First-principles data

When Ru at the Σ3(112)[1-10] symmetric tilt GB in fcc Cu (substituting for Cu, 3.19 solute atoms per nm²) is calculated with r2SCAN + Landauer transport (remark: this method missed its lab check on pure metals' clean boundaries; may not be converged), the specific resistance added to the clean boundary's is 0.476 fΩ m², the specific resistance is 0.581 fΩ m², the mean electron reflection probability is 39.5 % and the Landauer conductance per area is 0.6809 ×10¹⁵ S/m².
We ran PBEsol + Landauer transport on substitutional W on Ni sites at the Σ3 (112)[1-10] STGB in CsCl-structured NiAl (4.98 solute atoms per nm²) (remark: the same calculation in r2SCAN missed its lab check on pure metals' clean boundaries; may not be converged) and found that its specific resistance added to the clean boundary's is 0.842 fΩ m², its specific resistance is 1.12 fΩ m², its mean electron reflection probability is 54.1 % and its Landauer conductance per area is 0.4820 ×10¹⁵ S/m².
When intergranular F in bcc Mo (Σ19 (116)[1-10] symmetric tilt boundary) (interstitial, 3.27 solute atoms per nm²) is calculated with LAK + Landauer transport (remark: the same calculation in r2SCAN missed its lab check on pure metals' clean boundaries; the solute changed the boundary's structure; may not be converged), the specific resistance added to the clean boundary's is 0.051 fΩ m², the specific resistance is 0.948 fΩ m², the mean electron reflection probability is 53.1 % and the Landauer conductance per area is 0.5606 ×10¹⁵ S/m².
We ran PBEsol + Landauer transport on the hcp Ru (10-11)[1-210] symmetrical tilt grain boundary containing H (interstitial, 1.52 solute atoms per nm²) (remark: the same calculation in r2SCAN missed its lab check on pure metals' clean boundaries) and found that its specific resistance added to the clean boundary's is 0.012 fΩ m², its specific resistance is 0.295 fΩ m², its mean electron reflection probability is 32.3 % and its Landauer conductance per area is 1.093 ×10¹⁵ S/m².
We ran PBEsol+SOC + Landauer transport on C segregated to the Σ11 (113)[1-10] symmetric tilt GB in face-centred cubic Ir (interstitial, 1.17 solute atoms per nm²) (remark: the same calculation in r2SCAN missed its lab check on pure metals' clean boundaries; may not be converged) and found that its specific resistance added to the clean boundary's is 0.021 fΩ m², its specific resistance is 0.353 fΩ m², its mean electron reflection probability is 40.6 % and its Landauer conductance per area is 1.152 ×10¹⁵ S/m².
We ran PBEsol + Landauer transport on the Mg-on-Al substitutional defect at a CsCl-type RuAl Σ5 (310)[001] symmetric tilt CSL boundary (3.55 solute atoms per nm²) (remark: the same calculation in r2SCAN missed its lab check on pure metals' clean boundaries; may not be converged) and found that its specific resistance added to the clean boundary's is 0.060 fΩ m², its specific resistance is 2.30 fΩ m², its mean electron reflection probability is 75.2 % and its Landauer conductance per area is 0.3262 ×10¹⁵ S/m².
We ran PBEsol + Landauer transport on H segregated to the Σ11 (113)[1-10] symmetric tilt GB in face-centred cubic Rh (interstitial, 1.19 solute atoms per nm²) (remark: the same calculation in r2SCAN missed its lab check on pure metals' clean boundaries) and found that its specific resistance added to the clean boundary's is 0.003 fΩ m², its specific resistance is 0.205 fΩ m², its mean electron reflection probability is 32.5 % and its Landauer conductance per area is 1.586 ×10¹⁵ S/m².